Calculated properties

crystal & symmetry & system & functional & mean atomic volume [Å³ per atom] \\
\hline
KLiBi$_{2}$O$_{6}$ & No. 160 & - & r²SCAN & 14.9 \\
Y$_{2}$InGaS$_{6}$ & No. 187 & at 6 GPa & PET-MAD-S 1.6 (machine-learned potential) & 22.2 \\